Computed values

hafnium(IV) silicate (HfSiO4) (space group R-3m, no. 166), biaxially strained by -1.5% in the (0001) plane / PBE / calculated direct gap Eg,dir: 4.699 eV
Cd2MgSeTe2 (space group P3m1, no. 156) / r2SCAN+rVV10 / harmonic mean of the directional hole effective masses: 0.285 m_e
indium gallium zinc oxide (InGaZnO4) (space group R3m, no. 160), biaxially strained by +1.6% in the (0001) plane / vdW-DF-cx / E_strain: 4.651 meV per atom / avg. in-plane stress (+ = tension): 3.676 GPa
Al2InN3 (space group P-3m1, no. 164) / PET-OMat-S+D3(BJ) (machine-learned potential) / formation energy: -0.8 eV/atom
MoTe2, sheet, -1% biaxial strain in its plane / MACE-MPA-0 (machine-learned potential) / E_strain: 2.859 meV per atom / average in-plane stress (tensile positive): -1.267 N/m
BaFe2Mn2O8 (space group R-3, no. 148) / PBE+U / maximum local spin moment: 4.130 Bohr magnetons
zinc aluminate spinel, biaxially strained by +3% in the (001) plane / PBEsol (remark: doubtful) / harmonic mean of the directional hole effective masses: 0.929 m_e
TiV2NbO8 (space group Pm) / PBE / cell length a: 6.005 angstrom / lattice parameter b: 3.889 angstrom / c-axis length: 8.898 angstrom / density ρ: 2.962 g/cc / ⟨dNN⟩: 1.861 angstrom / ∠(a, c) of the conventional cell: 90.02 °
Cu2In2S3Se (space group C2) / PET-MAD-S 1.6+D3(BJ) (machine-learned potential) / formation energy: -0.6 eV/atom
CdBeV4O8 (space group F-43m) / LDA / mean atomic volume: 9 Å3/atom
In3GaSe3S (space group P3m1, no. 156) / LDA (remark: doubtful: the gap is so narrow that the bands may be inverted) / harmonic mean of the directional hole effective masses: 0.090 m_e
TiIr2Al (space group P4/mmm, no. 123) / RPBE / formation energy: -0.9 eV/atom
RbV8O16 (space group P-1) / PBE+U / maximum local spin moment: 1.490 Bohr magnetons
W3MoO8 (space group Imm2) / PBE / calculated direct gap Eg,dir: 1.375 eV
Ba2RuSnO6 (space group P4/mmm, no. 123) / MACE-MPA-0 (machine-learned potential) (remark: without LO-TO splitting) / maximum zone-center phonon frequency (no LO-TO splitting): 615 1/cm
CdPb3O4, ultrathin sheet, ε_biax = +2.4% in plane / PBEsol / calculated direct gap Eg,dir: 1.623 eV
Ge2CO2, ultrathin sheet, ε_biax = +3% in plane / PBEsol / E_strain: 17.64 meV per atom / average in-plane stress (tensile positive): 4.777 N/m
TiTaAl4 (space group Imma, no. 74), biaxially strained by +2.4% in the (100) plane / PBEsol / near-Fermi-level density of states (DOS, window half-width ≈ 0.4 eV): 0.500 states/eV per atom / E_strain: 12.68 meV per atom / avg. in-plane stress (+ = tension): 5.246 GPa
InAlPSb (space group R3m, no. 160), -1% axial strain in the [11-20] direction / MACE-MPA-0+D3(BJ) (machine-learned potential) / mean atomic volume: 27 Å3/atom
cubic perovskite sodium metatantalate / PBE (remark: doubtful) / average electron effective mass: 0.41 m_e
elemental phosphorus (P), ultrathin sheet, uniaxial strain εxx = -0.8%, x ∥ shortest lattice vector / r²SCAN / ionisation energy: 5.1 eV
caesium silver antimony iodide (Cs2AgSbI6) (space group P4/mmm, no. 123), P = 6 GPa / MACE-MPA-0 (machine-learned potential) / mean atomic volume: 37 Å3/atom
AgCu3Se2 (space group R-3m) / PBE / mean atomic volume: 17 Å3/atom
WAsBr, sheet / rev-vdW-DF2 / calculated energy band gap: 0.8 eV